Computed values

Compound & Symmetry & Method & Theoretical energy gap [eV] \\
\hline
LiMn(HPO$_{4}$)$_{2}$ & P2$_{1}$2$_{1}$2 & hybrid DFT (HSE06) & 2.92 \\
Cr$_{3}$CN & Cmcm & DFT (r2SCAN) & 0.00 \\